{"formula": "CdSn3TeSe3", "sg": "Amm2", "xc": "MS-PBEl", "calculated band gap [eV]": 0.00}
{"formula": "SrBa3Ge2O8", "sg": "Amm2", "xc": "DFT-PBEsol", "calculated band gap [eV]": 2.55}
{"formula": "H-type La2Si2O7", "case": "-0.8% uniaxial strain along [010]", "xc": "DD-RSH-CAM", "calculated band gap [eV]": 8.63}
{"formula": "CaTiH6", "sg": "R-3", "xc": "LC-ωPBE", "calculated band gap [eV]": 5.16}
{"formula": "WO3", "sg": "Pbcn", "case": "at 8 GPa", "xc": "hybrid DFT (HSE06)", "calculated band gap [eV]": 2.96, "measured": "WO3 (monoclinic, P21/c) at ambient pressure: band gap = 2.8 eV"}
{"formula": "Hf2Ti3W2N7", "sg": "R3m", "xc": "DFT-PBEsol", "calculated band gap [eV]": 0.00}
{"formula": "RhCu5", "sg": "Amm2", "xc": "LDA (VWN)", "calculated band gap [eV]": 0.00}
{"formula": "Pb3CdS2Se2", "sg": "R3m", "xc": "hybrid DFT (HSE06)", "calculated band gap [eV]": 1.03}